Simulation summary

[HSE06 (relaxed in HSE06)] interstitial chlorine in amorphous indium gallium zinc oxide (In:Ga:Zn = 1:4:1), site where the -1 charge state is a chloride anion, Cl coordinated to one Ga at 2.40 Å and two In at 2.63 and 2.91 Å, EF at the conduction band edge, with respect to 1/2 Cl2 (remark: a learned potential made the glass; not checked against measurements; one site in one model): defect formation energy, q = -1 = -0.87 eV
[rev-vdW-DF2] Al/Rh-terminated RhAl(110) with adsorbed CHCHCC (remark: this method missed its lab check): E_f (vs. CH4(g), H2(g)) = 5.89 eV
[r²SCAN] F_i in a-InGaZnO4, site of a threefold-coordinated fluoride anion at charge -1, F–Zn distances of 2.07, 2.10 and 2.11 Å, Fermi energy at the conduction band edge, with respect to ½F2 (remark: a learned potential made the glass; not checked against measurements; one site in one model; includes a lasting rearrangement of the glass): defect formation energy, q = -1 = -3.08 eV
[rev-vdW-DF2] CH2CHCHC adsorbed on Al-terminated Al3Ti(110) (remark: this method missed its lab check): E_f (vs. CH4(g), H2(g)) = 4.29 eV